Simulation summary

Task: estimate the transition-state theory on r2SCAN+rVV10 result for the reaction EtSH → SEt* + H* (by S-H scission, on the surface's metal atoms; EtSH = ethanethiol) on clean TiN(100) (A = 1.16 nm², P = 10 Pa) (remark: this method missed its lab check on sticking probabilities; a structure isn't fully relaxed).
Answer: Arrhenius activation energy at 250 °C, relative to the adsorbed state 0.48 eV, log10(ν / s⁻¹) of the reaction out of the adsorbed state at 250 °C 13.0, base-10 logarithm of the unimolecular rate constant from the adsorbed state in s⁻¹ at 250 °C 8.4, base-10 logarithm of the reverse rate coefficient in s⁻¹ at 250 °C 4.0 and log10 of the reaction probability per surface collision at 250 °C -0.9

Task: estimate the transition-state theory on optB88-vdW//r2SCAN+rVV10 result for the reaction Mo(CO)5* + H2 → Mo(CO)5(H2) (which leaves the surface) on amorphous MoO3 with 4.1 OH per nm² (a model of molybdenum's native oxide), carrying the product of Mo(CO)6 → Mo(CO)5* + CO (1.46 nm² cell, gas at 10 Pa) (remark: not checked against measurements; from a constrained structure, not a true saddle; one patch of a glass that a learned potential made; the precursor's own reaction is doubtful; with estimated vibrations).
Answer: Arrhenius activation energy at 250 °C, relative to the adsorbed state 0.75 eV, base-10 logarithm of the unimolecular rate constant from the adsorbed state in s⁻¹ at 250 °C 5.1 and log10 of the reaction probability per surface collision at 250 °C -7.8

Task: estimate the transition-state theory on r2SCAN+rVV10 result for the reaction NH2* + Hacac → acac* + NH3 (Hacac = acetylacetone (enol)) on amorphous Si3N4 with 4.3 NH2 and 4.3 NH per nm² (1.16 nm² cell, gas at 10 Pa) (remark: this method missed its lab check on sticking probabilities; a higher saddle may lie on the way; an upper limit; its edge-sharing tetrahedra may be unusually reactive; one patch of a glass that a learned potential made; the slab has a lower form).
Answer: Arrhenius activation energy at 250 °C, relative to the adsorbed state 0.83 eV, log10(ν / s⁻¹) of the reaction out of the adsorbed state at 250 °C 11.6, base-10 logarithm of the unimolecular rate constant from the adsorbed state in s⁻¹ at 250 °C 3.6 and log10 of the reaction probability per surface collision at 250 °C -8.0

Q: What does transition-state theory on optB88-vdW//r2SCAN+rVV10 give for the reaction O-H* + HfCl4 → O-HfCl3* + HCl at a full inhibitor layer of butyl(dimethylamino)dimethylsilane (bound by SiMe2(nBu)(NMe2) + H* → SiC6H15* + C2H7N; 2.1 per nm²), less one molecule per cell, on amorphous SiO2 surface bearing 4.1 OH groups per nm² (A = 1.45 nm², P = 10 Pa) (remark: not checked against measurements; one patch of a glass that a learned potential made; the slab has a lower form; with estimated vibrations)?
A: The Arrhenius activation energy at 250 °C, relative to the adsorbed state is 0.53 eV, the base-10 logarithm of the unimolecular rate constant from the adsorbed state in s⁻¹ at 250 °C is 8.0, the base-10 logarithm of the reverse rate coefficient in s⁻¹ at 250 °C is 9.8, the 250 °C desorption rate constant of the gaseous product, as log10(k/s⁻¹) is 12.9 and the log10 of the reaction probability per surface collision at 250 °C is -0.2.

Q: What does transition-state theory on r2SCAN+rVV10 give for the reaction [C2H3O2]* + RuCpEt(CO)2 → [C2H3O2]Ru(C5H5)Et(CO)* + CO (RuCpEt(CO)2 = dicarbonyl(cyclopentadienyl)(ethyl)ruthenium) at a full inhibitor layer of acetic acid (bound by AcOH → C2H3O2* + ½ H2; 7.6 per nm²) on bare Ru(0001) surface (A = 1.57 nm², P = 10 Pa) (remark: not checked against measurements; a higher saddle may lie on the way; an unconfirmed saddle; with estimated vibrations)?
A: The Arrhenius activation energy at 250 °C, relative to the adsorbed state is 2.98 eV, the log10(ν / s⁻¹) of the reaction out of the adsorbed state at 250 °C is 11.0, the base-10 logarithm of the unimolecular rate constant from the adsorbed state in s⁻¹ at 250 °C is -17.7, the base-10 logarithm of the reverse rate coefficient in s⁻¹ at 250 °C is 6.9 and the log10 of the reaction probability per surface collision at 250 °C is -32.0.

Task: estimate the transition-state theory on ωB97M-V//r2SCAN+rVV10 result for the reaction O-H* + Ru(EtCp)2 → O-Ru(EtCp)* + EtCpH (Ru(EtCp)2 = bis(ethylcyclopentadienyl)ruthenium) at a full inhibitor layer of 3-hexyne (bound by hexyne + H* → C6H11*; 2.5 per nm²) on amorphous HfO2 with 6.7 OH per nm² (1.19 nm² cell, gas at 10 Pa) (remark: not checked against measurements; from a constrained structure, not a true saddle; one patch of a glass that a learned potential made; with estimated vibrations).
Answer: Arrhenius activation energy at 250 °C, relative to the adsorbed state 2.80 eV, base-10 logarithm of the unimolecular rate constant from the adsorbed state in s⁻¹ at 250 °C -14.5 and log10 of the reaction probability per surface collision at 250 °C -25.2

Task: estimate the transition-state theory on r2SCAN+rVV10 result for the reaction [C6H13S]* + MoCl5 → Cl* + [C6H13S]MoCl4 at a full inhibitor layer of hexanethiol (bound by HexSH + OH* → C6H13S* + H2O; 4.5 per nm²) on amorphous Al2O3 surface bearing 7.2 OH groups per nm² (A = 1.11 nm², P = 10 Pa) (remark: not checked against measurements; from a constrained structure, not a true saddle; one patch of a glass that a learned potential made; the slab has a lower form; the top may be a constrained point on the way into the layer; with estimated vibrations).
Answer: Arrhenius activation energy at 400 °C, relative to the adsorbed state 0.72 eV, log10(ν / s⁻¹) of the reaction out of the adsorbed state at 400 °C 10.3, base-10 logarithm of the unimolecular rate constant from the adsorbed state in s⁻¹ at 400 °C 4.9 and log10 of the reaction probability per surface collision at 400 °C -8.6

Q: What does transition-state theory on HSE06-D3(BJ)//r2SCAN+rVV10 give for the reaction O-H* + Hf(NMe2)4 → O-Hf(NMe2)3* + HNMe2 (Hf(NMe2)4 = tetrakis(dimethylamido)hafnium) at a full inhibitor layer of acetic acid (bound by AcOH + OH* → C2H3O2* + H2O; 5.7 per nm²), less one molecule per cell, on OH-terminated wz-CoO(0001), 5.7 bridge-bonded OH per nm², a model for cobalt's native oxide (A = 1.40 nm², P = 10 Pa) (remark: not checked against measurements; with estimated vibrations)?
A: The Arrhenius activation energy at 250 °C, relative to the adsorbed state is 1.60 eV, the base-10 logarithm of the unimolecular rate constant from the adsorbed state in s⁻¹ at 250 °C is -7.4, the base-10 logarithm of the reverse rate coefficient in s⁻¹ at 250 °C is 5.6 and the log10 of the reaction probability per surface collision at 250 °C is -19.6.

Q: What does transition-state theory on rev-vdW-DF2//r2SCAN+rVV10 give for the reaction AsH3 → AsH2* + H* (with the H going to the surface's N or O, opening one of the surface's Si-N bonds) on amorphous Si2N2O (1.7 NH2/nm², 3.4 OH/nm², 3.4 NH/nm²) (A = 1.18 nm², P = 10 Pa) (remark: this method missed its lab check on sticking probabilities; its edge-sharing tetrahedra may be unusually reactive; one patch of a glass that a learned potential made; the slab has a lower form)?
A: The Arrhenius activation energy at 250 °C, relative to the adsorbed state is 1.75 eV, the base-10 logarithm of the unimolecular rate constant from the adsorbed state in s⁻¹ at 250 °C is -5.4, the base-10 logarithm of the reverse rate coefficient in s⁻¹ at 250 °C is -2.1 and the log10 of the site-normalized forward reaction rate in s⁻¹ at 250 °C, treating the reaction as irreversible is -14.2.

Q: What does transition-state theory on r2SCAN+rVV10 give for the reaction MoCl5 → MoCl4* + Cl* at a full inhibitor layer of tris(dimethylamino)(methyl)silane (bound by SiMe(NMe2)3 → SiC5H15N2* + C2H6N*; 1.3 per nm²) on bare W(110) surface (A = 1.48 nm², P = 10 Pa) (remark: not checked against measurements; the inhibitors move aside, over an unknown barrier; with estimated vibrations)?
A: The Arrhenius activation energy at 400 °C, relative to the adsorbed state is 0.37 eV, the log10(ν / s⁻¹) of the reaction out of the adsorbed state at 400 °C is 13.2, the base-10 logarithm of the unimolecular rate constant from the adsorbed state in s⁻¹ at 400 °C is 10.4, the base-10 logarithm of the reverse rate coefficient in s⁻¹ at 400 °C is 11.9 and the log10 of the site-normalized forward reaction rate in s⁻¹ at 400 °C, treating the reaction as irreversible is 4.1.

Q: What does transition-state theory on rev-vdW-DF2//r2SCAN+rVV10 give for the reaction MoO2Cl2 → MoOCl2* + O* at a full inhibitor layer of acetylacetone (enol) (bound by Hacac → C5H7O2* + ½ H2; 2.7 per nm²) on bare Co(0001) (1.47 nm² cell, gas at 10 Pa) (remark: not checked against measurements; from a constrained structure, not a true saddle; the adsorbed precursor is ionized, so this holds only at about one per cell; the inhibitors move aside, over an unknown barrier; the top may be a constrained point on the way into the layer; with estimated vibrations)?
A: The Arrhenius activation energy at 400 °C, relative to the adsorbed state is 0.94 eV, the base-10 logarithm of the unimolecular rate constant from the adsorbed state in s⁻¹ at 400 °C is 5.8 and the log10 of the site-normalized forward reaction rate in s⁻¹ at 400 °C, treating the reaction as irreversible is -4.3.

Q: What does transition-state theory on rev-vdW-DF2//r2SCAN+rVV10 give for the reaction MoO2Cl2 → MoO2Cl* + Cl* at a full inhibitor layer of acetic acid (bound by AcOH → C2H3O2* + ½ H2; 6.7 per nm²) on bare Cu(111) surface (A = 1.48 nm², P = 10 Pa) (remark: not checked against measurements; from a constrained structure, not a true saddle; the inhibitors move aside, over an unknown barrier; the top may be a constrained point on the way into the layer; with estimated vibrations)?
A: The Arrhenius activation energy at 400 °C, relative to the adsorbed state is 0.71 eV, the base-10 logarithm of the unimolecular rate constant from the adsorbed state in s⁻¹ at 400 °C is 8.0, the base-10 logarithm of the reverse rate coefficient in s⁻¹ at 400 °C is 6.9 and the log10 of the site-normalized forward reaction rate in s⁻¹ at 400 °C, treating the reaction as irreversible is -2.5.

Q: What does transition-state theory on r2SCAN+rVV10 give for the reaction O-H* + MoO2Cl2 → O-MoO2Cl* + HCl at a full inhibitor layer of bis(dimethylamino)dimethylsilane (bound by SiMe2(NMe2)2 + H* → SiC4H12N* + C2H7N; 3.1 per nm²), less one molecule per cell, on amorphous Ta2O5 with 4.7 OH per nm² (1.27 nm² cell, gas at 10 Pa) (remark: not checked against measurements; one patch of a glass that a learned potential made; the slab has a lower form; with estimated vibrations)?
A: The Arrhenius activation energy at 400 °C, relative to the adsorbed state is 0.19 eV, the log10(ν / s⁻¹) of the reaction out of the adsorbed state at 400 °C is 11.8, the base-10 logarithm of the unimolecular rate constant from the adsorbed state in s⁻¹ at 400 °C is 10.4, the base-10 logarithm of the reverse rate coefficient in s⁻¹ at 400 °C is 10.6 and the log10 of the reaction probability per surface collision at 400 °C is -3.7.

Q: What does transition-state theory on optB88-vdW//r2SCAN+rVV10 give for the reaction HfCp2Cl2 → Hf(C5H5)2Cl* + Cl* (HfCp2Cl2 = dichlorobis(cyclopentadienyl)hafnium) on m-ZrO2(-111) hydroxylated with 4.5 bridging OH nm⁻² (A = 1.33 nm², P = 10 Pa) (remark: r2SCAN+rVV10 missed its lab check on sticking probabilities; includes a rearrangement of the surface)?
A: The Arrhenius activation energy at 250 °C, relative to the adsorbed state is 0.15 eV, the base-10 logarithm of the unimolecular rate constant from the adsorbed state in s⁻¹ at 250 °C is 10.8 and the log10 of the site-normalized forward reaction rate in s⁻¹ at 250 °C, treating the reaction as irreversible is 4.1.

Task: estimate the transition-state theory on optB88-vdW//r2SCAN+rVV10 result for the reaction MoO2Cl2 → MoO2Cl* + Cl* at a full inhibitor layer of 1,3-dimethylimidazol-2-ylidene (bound by IMe → C5H7N2* + ½ H2; 2.6 per nm²) on bare Mo(110) (1.54 nm² cell, gas at 10 Pa) (remark: not checked against measurements; an unconfirmed saddle; the inhibitors move aside, over an unknown barrier; with estimated vibrations).
Answer: Arrhenius activation energy at 400 °C, relative to the adsorbed state 0.23 eV, base-10 logarithm of the unimolecular rate constant from the adsorbed state in s⁻¹ at 400 °C 11.5, base-10 logarithm of the reverse rate coefficient in s⁻¹ at 400 °C -1.2 and log10 of the reaction probability per surface collision at 400 °C 0.0

Q: What does transition-state theory on rev-vdW-DF2//r2SCAN+rVV10 give for the reaction [C2H4O]H* + MoO2Cl2 → [C2H4O]MoO2Cl* + HCl at a full inhibitor layer of ethanol (bound by EtOH → C2H5O* + ½ H2; 4.2 per nm²) on bare Pt(111) surface (A = 1.67 nm², P = 10 Pa) (remark: not checked against measurements; an unconfirmed saddle; the reference layer relaxed to a lower form; with estimated vibrations)?
A: The Arrhenius activation energy at 400 °C, relative to the adsorbed state is 0.40 eV, the base-10 logarithm of the unimolecular rate constant from the adsorbed state in s⁻¹ at 400 °C is 10.2, the base-10 logarithm of the reverse rate coefficient in s⁻¹ at 400 °C is 11.4 and the log10 of the reaction probability per surface collision at 400 °C is -5.0.